Pd$_{4}$YSb$_{2}$(001) slab (P4$_{2}$/mnm), thickness t = 4.3 Å
functional: DFT-r2SCAN
surface energy: 1.1 J/m²

Ba2Ir3O8 (C2/m), (110) surface, 5.6 Å film
functional: DFT (LDA)
density of states within about 0.2 eV of the Fermi level: 0.509 states/eV per atom

TiNi(001) slab (P2$_{1}$/m), thickness t = 18.6 Å
functional: r2SCAN+rVV10
density of states within about 0.2 eV of the Fermi level: 0.589 states/eV per atom

BiYLa(100) slab (P4/nmm), thickness t = 4.6 Å
functional: DFT-PBEsol
density of states within about 0.2 eV of the Fermi level: 1.697 states/eV per atom

NbFr$_{2}$SeBr$_{5}$(100) slab (I4mm), thickness t = 11.3 Å
functional: DFT-r2SCAN
theoretical band gap: 1.6 eV

RhCrTi$_{2}$ (P4/mmm), neutral vacant chromium site, pure-element reservoirs, 32-atom supercell
functional: DFT-r2SCAN
formation energy: 1.8 eV

Rh$_{2}$FeGe (I4/mmm)
functional: MACE-MPA-0 (machine-learned potential)
lowest optical phonon at the zone centre (negative if imaginary): 101.1 cm⁻¹

Pt$_{5}$Ag$_{3}$Mn (Imm2)
functional: PBEsol+DMFT
largest lasting moment of a d shell in the paramagnet: 3.998 μB
largest instantaneous moment of a d shell: 4.091 μB

Ni$_{9}$Hf$_{2}$Y (C2/m), neutral vacant nickel site (site 2 of 3), pure-element reservoirs, 36-atom supercell
functional: DFT-HSE06
remark: doubtful: it includes the strain energy of another functional's geometry
formation energy: 0.8 eV

ordered In$_{0.25}$Al$_{0.75}$P$_{0.75}$Sb$_{0.25}$ (R3m), neutral vacant aluminum site (next to 1 P and 3 Sb), pure-element reservoirs, 32-atom supercell
functional: DFT-r2SCAN
remark: doubtful
formation energy: 2.5 eV

Al$_{2}$MgO$_{4}$ spinel (Fd$\bar{3}$m), platinum substitutional on magnesium, 1 out of 8
functional: DFT-r2SCAN
remark: doubtful
largest spin moment on one atom: 1.122 μB

CoNdSi$_{3}$(100) slab (I4mm), thickness t = 8.1 Å
functional: DFT-PBEsol
theoretical band gap: 0.0 eV

SnAuMg$_{2}$(110) slab (P4/mmm), thickness t = 6.9 Å
functional: DFT-r2SCAN
remark: doubtful
density of states within about 0.2 eV of the Fermi level: 0.448 states/eV per atom

ordered Hf$_{0.5}$Zr$_{0.5}$GeO$_{4}$ (P$\bar{1}$)
functional: DFT-r2SCAN
hole mass (harmonic mean over directions): 1.871 m_e
energy of mixing from ZrGeO4 and HfGeO4 in the P21/c structure: 0.714 meV/atom

Ag$_{2}$Pd$_{5}$Sc(100) slab (I4/mmm), thickness t = 9.9 Å
functional: DFT-PBEsol
surface energy: 1.7 J/m²

NiFeBaP$_{2}$O$_{8}$ (R3)
functional: CHGNet 0.3.0 (machine-learned potential)
transverse speed of sound in a polycrystal: 2.527 km/s
elastic Debye temperature: 359.0 K

PdCo$_{2}$Fe$_{2}$ (I4/mmm)
functional: DFT-r2SCAN
density of states within about 0.2 eV of the Fermi level: 0.579 states/eV per atom
spin polarisation near the Fermi level: -60.48 %
shear modulus (Hill average): 87.71 GPa
Young's modulus (Hill average): 227.6 GPa
elastic constant C11: 267.8 GPa
elastic constant C12: 136.3 GPa

AlZnPdRh(110) slab (P4mm), thickness t = 6.4 Å
functional: BEEF-vdW
remark: doubtful: it includes the strain energy of another functional's geometry
surface energy: 1.5 J/m²

SnS2 (Fm-3m)
functional: DFT-r2SCAN
density of states within about 0.4 eV of the Fermi level: 0.793 states/eV per atom

Y$_{8}$Ge$_{3}$PS$_{4}$ (R$\bar{3}$m)
functional: DFT (LDA)
density of states within about 0.4 eV of the Fermi level: 0.229 states/eV per atom

ScY$_{3}$C$_{2}$Se$_{2}$(11$\bar{2}$0) slab (P3m1), thickness t = 7.3 Å
functional: DFT (LDA)
electron affinity: 3.1 eV

Sc$_{2}$KF$_{7}$ (Cmmm), titanium substitutional on scandium, Ti doping level: 25%
functional: DFT (LDA)
net spin moment of the cell: 1 μB
largest spin moment on one atom: 0.850 μB

TaLaCa$_{2}$N$_{4}$ (Pmn2$_{1}$), phosphorus substitutional on nitrogen (site 3 of 3), 1 out of 16
functional: DFT-HSE06
theoretical widest gap near the Fermi level: 3.015 eV
theoretical gap between filled and empty levels: 3.015 eV

ordered MoS$_{1.5}$Te$_{0.5}$, tungsten substitutional on molybdenum (next to 4 S and 2 Te) in a sheet, 1 out of 12
functional: DFT-HSE06
remark: doubtful
ionization potential: 6.4 eV